First-principles data

Q: What does r²SCAN+D3(BJ) give for monoclinic HfSnSe$_2$Te$_2$ [C2/m] (ε$_{biax}$ = -1% in the (100) plane) (remark: doubtful: it relaxed to a cell whose proportions differ from the given one's by over 8%)?
A: The N(E) within ~0.2 eV of E$_F$ is 0.258 states/eV per atom, the E$_{strained}$ − E$_{unstrained}$ is 1.595 meV atom⁻¹ and the direction-averaged in-plane stress σ$_{ip}$ (positive for tension) is -0.917 GPa.

Task: estimate the HSEsol+SOC result for orthorhombic TaWMo$_2$As$_4$ [Amm2] (cell parameters taken from TaWMo$_2$P$_4$).
Answer: N(E) within ~0.2 eV of E$_F$ 0.258 states/eV per atom

Task: estimate the WC result for Nb2MoRu [Fm-3m].
Answer: N(E) within ~0.2 eV of E$_F$ 0.541 states/eV per atom and average v$_F$ 3.570 10⁵ m/s

Task: estimate the LDA (VWN) result for cubic ScZrRhCu [F$\bar{4}$3m] (+2.25% biaxial (001) strain at constant perpendicular cell length).
Answer: N(E) within ~0.2 eV of E$_F$ 0.804 states/eV per atom and average v$_F$ 3.698 10⁵ m/s